First-principles data

When a neutral O vacancy defect (VO) (site 1 of 2) in silica [P6322] (silicon-rich, 36 atoms/cell) is calculated with PBE, the formation enthalpy is 0.84 eV. We ran PBEsol on a neutral Se vacancy defect (VSe) (site 1 of 4) in a sheet of SnGeBi4Se4Te4 (28-site supercell, all Δμ = 0 relative to the elemental phases) and found that its formation enthalpy is 1.66 eV. We ran r2SCAN on a neutral Nb interstitial (Nb_i) in Ba3Sr2Ta2Nb2O15 [P3m1] (24-site supercell, all Δμ = 0 relative to the elemental phases) (remark: doubtful: it includes the strain energy of another functional's geometry) and found that its formation enthalpy is 2.61 eV. When a neutral H interstitial in Nb2CN [Pmm2] (32-atom cell, from the pure elements) is calculated with r2SCAN (remark: doubtful: it includes the strain energy of another functional's geometry), the formation enthalpy is -0.07 eV.